Simulation summary

Task: estimate the r2SCAN+rVV10 result for bis(ethylcyclopentadienyl)ruthenium adsorbed on a full inhibitor layer of C6H6 (bound by C6H6 → C6H6*; 2.5 per nm²) on Ru(0001) (clean surface) (1.57 nm² surface unit cell) (remark: not checked against measurements).
Answer: molecular adsorption energy (negative if bound) -0.81 eV

Task: estimate the DFT-r2SCAN result for F on O's site in amorphous InGaZnO4 (cooled at 270 K/ps) (at an O site originally bonded to Ga at 1.90 Å, Ga at 2.04 Å, In at 2.12 Å, In at 2.30 Å, Fermi level at the conduction band minimum, against ½F2 and ½O2) (remark: a learned potential made the glass; not checked against measurements; one site in one model; in a larger cell the conduction band may take its electrons).
Answer: formation energy (charge -1) 1.16 eV

Task: estimate the rev-vdW-DF2//r2SCAN+rVV10 result for the reaction AlCl3(g) + H* → AlCl2* + HCl(g) (exchange with a surface group; the molecule's Cl atom bonds to the surface group's H atom, and the rest of the molecule stays on the surface) at a surface Ga atom on H-precovered GaN(0001) (0.75 ML H coverage, 1.05 nm² surface cell) (remark: not checked against measurements).
Answer: activation barrier (from an intermediate) 1.19 eV, transition-state energy (relative to the separated reactants) -0.53 eV, reverse barrier (from an intermediate) 0.95 eV and overall barrier (largest rise from any state to a later one, desorption included) 1.77 eV

Task: estimate the ωB97M-V/SMD//B3LYP-D4 result for Si(NH2)3–NHCH3 + H2O (aqueous Si–N cleavage assisted by H3PO4, SiCN cluster model) (3 extra explicit H2O, [etchant] = 1 M, associative pathway) (remark: this method missed its lab check; the change with temperature is unreliable; probably overstates the barrier, as another protonated group would leave first; another path, with a much lower barrier, may be taken instead; ωB97M-V's Si-N barriers are far below those from measured etch rates).
Answer: Gibbs energy barrier at 80 °C (largest rise from the reactants or any minimum reached first) 43.4 kJ/mol, log10 of the Eyring rate per bond in s⁻¹ (80 °C, 1 mol/L of etchant) 6.4, Gibbs energy barrier at 160 °C (largest rise from the reactants or any minimum reached first) 42.9 kJ/mol and log10 of the Eyring rate per bond in s⁻¹ (160 °C, 1 mol/L of etchant) 7.8

Task: estimate the DFT-r2SCAN result for an O atom (bonded to 1 Ga and 3 Zn at 1.83 to 2.04 Å) in amorphous In-Ga-Zn-O (In:Ga:Zn = 1:3:6) (non-defective cell, melt-quench realization 3) (remark: such values missed their lab check; a learned potential made the glass).
Answer: quadrupole coupling C_Q of ¹⁷O 2.71 MHz and field-gradient asymmetry η 0.68

Task: estimate the HSE06 on r2SCAN geometries result for an In atom (bonded to 6 O; 2.63 Å from the defect) at interstitial H (charge +1; as a hydroxyl; nearest metals Ga at 2.4 Å, In at 2.6 Å, In at 2.6 Å, Zn at 2.7 Å and In at 2.8 Å) in amorphous In-Ga-Zn oxide (In:Ga:Zn = 3:1:2) (remark: such values missed their lab check, which had only other elements; a learned potential made the glass).
Answer: quadrupole coupling C_Q of ¹¹⁵In -146 MHz

Task: estimate the HSE06 at r2SCAN's lattice result for the magnesium–carbon complex (Mg_Si–C_Si) in β-Si3N4 (space group P6_3/m) (charge -1, C1 symmetry, local vibrational mode: the 2nd highest of 3 found about its light atoms) (remark: further local modes may be missing).
Answer: harmonic wavenumber 1240 cm-1

Task: estimate the TASK result for O-vacancy defect near the interface of an amorphous HfO2 film on amorphous In3GaZn2O8 (0.5 Å from interface 1 in a-In3GaZn2O8, coordinated by 1 Ga, 1 Hf and 1 Zn) (remark: one site in one model; a metastable level in HSE06; the glass itself may hold the carrier; the same calculation in HSE06 missed its lab check).
Answer: transition level above valence band of amorphous In3GaZn2O8 (+1/0) 0.29 eV

Q: What does ωB97M-V/C-PCM//B3LYP-D4 give for H3PO4-assisted hydrolysis of the Si–N bond in SiH(NH2)2-NHSiH3 (a cluster model of H-rich nitride or polysilazane) in aqueous solution (3 extra explicit H2O, [etchant] = 1 M, associative pathway) (remark: this method missed its lab check)?
A: The Gibbs energy of the reactant complex relative to the separated reactants (25 °C) is 10.9 kJ/mol, the Gibbs energy of the first transition state relative to the separated reactants (Si-O forms, 25 °C) is 11.3 kJ/mol, the Gibbs energy of the first intermediate relative to the separated reactants (adduct, 25 °C) is -13.2 kJ/mol, the Gibbs energy of the second transition state relative to the separated reactants (2 H transfers, 25 °C) is 5.4 kJ/mol, the Gibbs energy of the second intermediate relative to the separated reactants (adduct, 25 °C) is -59.1 kJ/mol and the Gibbs energy of the third transition state relative to the separated reactants (Si-O forms, 25 °C) is -16.6 kJ/mol.

Q: What does RPBE//rev-vdW-DF2 give for an adlayer of CH3O on Hf/N-terminated HfN(100) (1.03 nm² cell) (remark: not checked against measurements; lies above a mixture of thinner and denser layers in rev-vdW-DF2; the program warned about an electronic state)?
A: The mean formation energy per adsorbate (2.9 per nm², against CH4(g), H2O(g) and H2(g)) is -0.27 eV, the mean formation energy per adsorbate (3.9 per nm², against CH4(g), H2O(g) and H2(g)) is -0.24 eV and the mean formation energy per adsorbate (5.8 per nm², against CH4(g), H2O(g) and H2(g)) is -0.21 eV.

Task: estimate the RPBE on rescaled r2SCAN geometries result for an extra F atom in amorphous WSi2 (in one cell, at the highest saddle of the easiest endless path, with nearby atoms Si 1.69, Si 2.31, Si 2.60 Å away, without zero-point energy) (remark: not checked against measurements; for H in metallic glasses such barriers are mostly above the measured ones; a learned potential made the glass).
Answer: activation energy of permeation (per atom, from F2 gas) -0.17 eV and activation energy of diffusion 2.04 eV

Task: estimate the DFT-r2SCAN result for the Σ5 (210)[001] symmetric tilt CSL boundary in L1₂ Al3Sc with Al substituted by Sc (substituting on the most compressed Al site, one antisite atom per 1.12 nm²) (remark: not checked against measurements).
Answer: segregation energy from a substitutional site in bulk Al3Sc (negative if bound) -0.26 eV